DFT results

Compound, Space group, Theory, Result
vanadium triiodide, #15, r2SCAN+U+rVV10, energy separation to the next valence band of the same spin 0.00 eV
half-Heusler TiPtSn, F-43m, r²SCAN, 3d orbital population per Ti atom (occupied states) 2.8; barycentre of the filled part of the Ti 3d band referenced to the valence band edge E_v -1.69 eV; 5d orbital population per Pt atom (occupied states) 8.9; barycentre of the filled part of the Pt 5d band referenced to the valence band edge E_v -3.99 eV; 5s orbital population per Sn atom (occupied states) 1.4; barycentre of the filled part of the Sn 5s band referenced to the valence band edge E_v -7.69 eV
MgHf2Pt2, P4/mbm, r²SCAN, density of electronic states at ε_F 0.63 per eV per atom
SrNi₄Ga₂, #140, r²SCAN, ΔE_f -0.30 eV atom⁻¹